Simulation summary

Y2AgCd in P4/mmm, +3.6% biaxial strain in the (001) plane; DFT-PBEsol (remark: doubtful); ΔE vs. the undeformed cell 14.56 meV per atom
Mn3IrRhTe8 in Cm, at 4 GPa; DFT-PBEsol; cell volume per atom 21.0 Å^3/atom
Tl4F3Br in Pmmm; DFT-PBEsol (remark: doubtful); reciprocal of the direction-averaged inverse hole effective mass 0.325 mₑ
CrF2Sn2Te2 in P-4m2, +3% biaxial strain parallel to (001); DFT-PBEsol (remark: not the ground state); magnetic moment per atom 0.00 μB/atom
Ca6CrO7S in F-43m; MS-PBEl; magnetic moment per atom 0.13 μB/atom
CaLa5S8 in I-4; DFT-PBEsol (remark: without LO-TO splitting); maximum zone-center phonon frequency (no LO-TO splitting) 275 1/cm
CSi7 in I-42m; DFT (LDA); cell volume per atom 16.9 Å^3/atom
NbS4Zr in P2/m; r²SCAN+D3(BJ); calculated E_gap 0.00 eV